{"formula": "bond cleavage in Mo(NH)(PF3)* yielding MoN(PF3)* and H* on the Mo/N-terminated (001) facet of β-phase Mo2N", "xc": "harmonic transition-state theory on RPBE//rev-vdW-DF2", "remark": "the barrier may be far too high, as the path may not begin at the reactant's lowest pose", "log10(k1/s⁻¹), forward step, T = 200 °C": 2.2, "log10(k1/s⁻¹), forward step, T = 300 °C": 4.2, "log10(k1/s⁻¹), forward step, T = 400 °C": 5.7, "log10 kb (s⁻¹ per site, unit coverages) at 300 °C": 3.1}
{"formula": "reaction Ru(EtCp)(dmpd)* + O* → Ru(CH3C(CH2)CC(CH2)CH3)(EtCp)* + OH* on Ru(10-11)", "case": "dmpd: 2,4-dimethylpentadienyl", "xc": "harmonic transition-state theory on rev-vdW-DF2", "remark": "this method missed its lab check on barriers", "log10 of the forward rate constant in site⁻¹ s⁻¹ at 200 °C and unit coverages": -3.7, "log10 of the forward rate constant in site⁻¹ s⁻¹ at 300 °C and unit coverages": -0.7, "log10 of the forward rate constant in site⁻¹ s⁻¹ at 400 °C and unit coverages": 1.4, "log10 kb (s⁻¹ per site, unit coverages) at 300 °C": -23.5}
{"formula": "the reaction CH3CH2CH2C* → CH3CH2CHC* + H* on Si-terminated ZrSi2(021) (axes c < a < b)", "xc": "harmonic transition-state theory on RPBE//rev-vdW-DF2", "log10(k1/s⁻¹), forward step, T = 200 °C": 3.1, "log10(k1/s⁻¹), forward step, T = 300 °C": 4.7, "log10(k1/s⁻¹), forward step, T = 400 °C": 5.9, "log10 kb (s⁻¹ per site, unit coverages) at 300 °C": 6.9}
{"formula": "TiI_ads → Ti_ads + I_ads step on Si-terminated TiSi2(111) with the C54 structure", "xc": "harmonic transition-state theory on RPBE//rev-vdW-DF2", "log10(k1/s⁻¹), forward step, T = 200 °C": 2.8, "log10(k1/s⁻¹), forward step, T = 300 °C": 4.7, "log10(k1/s⁻¹), forward step, T = 400 °C": 5.9, "log10 kb (s⁻¹ per site, unit coverages) at 300 °C": 13.1}
{"formula": "reaction Mo((CH3)3CN)2Cl2* + H* → Mo((CH3)3CN)2Cl* + HCl* on Mo(110)", "xc": "harmonic transition-state theory on r2SCAN+rVV10//rev-vdW-DF2", "remark": "the same calculation in rev-vdW-DF2 missed its lab check on barriers; probably too high; only an estimate, as no saddle converged", "log10 of the forward rate constant in site⁻¹ s⁻¹ at 200 °C and unit coverages": -11.7, "log10 of the forward rate constant in site⁻¹ s⁻¹ at 300 °C and unit coverages": -6.9, "log10 of the forward rate constant in site⁻¹ s⁻¹ at 400 °C and unit coverages": -3.6, "log10 kb (s⁻¹ per site, unit coverages) at 300 °C": 13.1}
{"formula": "Si2Cl6* dissociation to 2 SiCl3* on the Si termination of Mo5Si3(110)", "xc": "harmonic transition-state theory on RPBE//rev-vdW-DF2", "remark": "the path may rise further; a lower path, on which other bonds change too, may exist; only an estimate, as no saddle converged; the reactant is unbound in this method, so this means little", "log10(k1/s⁻¹), forward step, T = 200 °C": -2.3, "log10(k1/s⁻¹), forward step, T = 300 °C": 0.1, "log10(k1/s⁻¹), forward step, T = 400 °C": 1.8}
{"formula": "NH2N* dissociation to NH2* + N* at the (110) surface of tungsten", "xc": "harmonic transition-state theory on optB88-vdW//rev-vdW-DF2", "remark": "the same calculation in rev-vdW-DF2 missed its lab check on barriers", "log10(k1/s⁻¹), forward step, T = 200 °C": 9.5, "log10(k1/s⁻¹), forward step, T = 300 °C": 10.2, "log10(k1/s⁻¹), forward step, T = 400 °C": 10.7, "log10 kb (s⁻¹ per site, unit coverages) at 300 °C": -8.3}
{"formula": "SiBr4* → SiBr3* + Br* on the Si-terminated tetragonal WSi2(112) surface", "xc": "harmonic transition-state theory on RPBE//rev-vdW-DF2", "remark": "the reactant is unbound in this method, so this means little", "log10(k1/s⁻¹), forward step, T = 200 °C": 9.2, "log10(k1/s⁻¹), forward step, T = 300 °C": 9.9, "log10(k1/s⁻¹), forward step, T = 400 °C": 10.4}
{"formula": "dissociation of MoOI* into MoI* and O* on Si-terminated hexagonal MoSi2(10-11)", "xc": "harmonic transition-state theory on r2SCAN+rVV10//rev-vdW-DF2", "remark": "the same calculation in rev-vdW-DF2 missed its lab check on barriers", "log10(k1/s⁻¹), forward step, T = 200 °C": 8.8, "log10(k1/s⁻¹), forward step, T = 300 °C": 9.5, "log10(k1/s⁻¹), forward step, T = 400 °C": 10.0, "log10 kb (s⁻¹ per site, unit coverages) at 300 °C": 8.7}
{"formula": "CH3* + O* → CH2* + OH* on Ni(111)", "xc": "harmonic transition-state theory on r2SCAN+rVV10//rev-vdW-DF2", "remark": "the same calculation in rev-vdW-DF2 missed its lab check on barriers", "log10 of the forward rate constant in site⁻¹ s⁻¹ at 200 °C and unit coverages": 1.0, "log10 of the forward rate constant in site⁻¹ s⁻¹ at 300 °C and unit coverages": 3.1, "log10 of the forward rate constant in site⁻¹ s⁻¹ at 400 °C and unit coverages": 4.6, "log10 kb (s⁻¹ per site, unit coverages) at 300 °C": 4.1}
{"formula": "elementary step CHNH2* → CNH2* + H* on the Si-terminated (011) surface of MnP-type RhSi (axes b < a < c)", "xc": "harmonic transition-state theory on optB88-vdW//rev-vdW-DF2", "remark": "the same calculation in rev-vdW-DF2 missed its lab check on barriers", "log10(k1/s⁻¹), forward step, T = 200 °C": -1.6, "log10(k1/s⁻¹), forward step, T = 300 °C": 0.9, "log10(k1/s⁻¹), forward step, T = 400 °C": 2.6, "log10 kb (s⁻¹ per site, unit coverages) at 300 °C": 5.2}
{"formula": "reaction Ir(EtCp)(cod)* → Ir(cyclo[C(CHCH3)CHCHCHCH])(cod)* + H* on Si-terminated IrSi(011) (axes b < a < c)", "case": "cod: 1,5-cyclooctadiene", "xc": "harmonic transition-state theory on optB88-vdW//rev-vdW-DF2", "remark": "the same calculation in rev-vdW-DF2 missed its lab check on barriers; the barrier may be too low, as DFT didn't follow the whole path; the barrier may be far too high, as the path may not begin at the reactant's lowest pose", "log10(k1/s⁻¹), forward step, T = 200 °C": 3.1, "log10(k1/s⁻¹), forward step, T = 300 °C": 4.8, "log10(k1/s⁻¹), forward step, T = 400 °C": 6.0, "log10 kb (s⁻¹ per site, unit coverages) at 300 °C": -3.9, "log10 of the reactive sticking probability at 300 °C": -1.3}